Ca6N2Te3 (space group R-3c); r2SCAN+rVV10; mass density: 4.00 g/cm3; energy above the lowest-energy combination of other phases: -76 meV per atom; energy of cohesion: 4.34 eV per atom
monoclinic ZrSnSi$_{2}$Se$_{6}$ (space group Pc, no. 7); r2SCAN+rVV10; mass density: 5.01 g/cm3; energy above the lowest-energy combination of other phases: 68 meV per atom; energy of cohesion: 4.26 eV per atom
monoclinic K$_{2}$LiVO$_{4}$ (space group P2$_{1}$/c, no. 14); DFT (r2SCAN); mass density: 2.60 g/cm3; energy above the lowest-energy combination of other phases: 17 meV per atom; energy of cohesion: 4.85 eV per atom
monoclinic InSb$_{3}$Te$_{6}$ (space group P2$_{1}$/m, no. 11); r2SCAN+rVV10; mass density: 6.06 g/cm3; energy above the lowest-energy combination of other phases: 72 meV per atom; energy of cohesion: 2.73 eV per atom
Ir4GaGe3 (space group R3); r2SCAN+rVV10; mass density: 15.14 g/cm3; energy above the lowest-energy combination of other phases: 150 meV per atom; energy of cohesion: 5.91 eV per atom; density of states at the Fermi level: 0.62 per eV per atom
AlP (space group Pbam); DFT (r2SCAN); mass density: 2.30 g/cm3; energy above the lowest-energy combination of other phases: 43 meV per atom; energy of cohesion: 4.19 eV per atom; vs measured: AlP (F-43m): cohesive energy 193 kcal/mol; AlP (zincblende, F-43m): density 2.42 g/cm³ (298 K)
monoclinic Li$_{2}$TiS$_{3}$ (space group C2/c, no. 15); DFT (r2SCAN); mass density: 2.66 g/cm3; energy above the lowest-energy combination of other phases: -40 meV per atom; energy of cohesion: 4.34 eV per atom
orthorhombic CrTaO$_{4}$ (space group Cmmm, no. 65); r2SCAN+U; mass density: 7.57 g/cm3; energy above the lowest-energy combination of other phases: 24 meV per atom
orthorhombic FeNi$_{2}$ (space group Cmmm, no. 65); DFT (r2SCAN); mass density: 8.77 g/cm3; energy above the lowest-energy combination of other phases: 12 meV per atom; energy of cohesion: 4.75 eV per atom; density of states at the Fermi level: 0.77 per eV per atom; vs measured: FeNi2 (awaruite, Pm-3m): density 8.1 g/cm³ (natural mineral, specific gravity, minor Co, S and SiO2)
orthorhombic La$_{2}$BiTh$_{2}$SbO$_{2}$NH (space group Pmm2, no. 25); DFT (r2SCAN); mass density: 8.63 g/cm3; energy above the lowest-energy combination of other phases: 50 meV per atom; energy of cohesion: 5.95 eV per atom; density of states at the Fermi level: 0.02 per eV per atom
cubic Ba$_{2}$Sr$_{2}$Ga$_{3}$Al$_{3}$O$_{12}$Te (space group P23, no. 195); DFT (r2SCAN); mass density: 3.95 g/cm3; energy above the lowest-energy combination of other phases: 32 meV per atom; energy of cohesion: 5.55 eV per atom
monoclinic Ga$_{2}$Ti$_{2}$O$_{7}$ (space group C2/m, no. 12); DFT (r2SCAN); mass density: 4.42 g/cm3; energy above the lowest-energy combination of other phases: 26 meV per atom; energy of cohesion: 5.91 eV per atom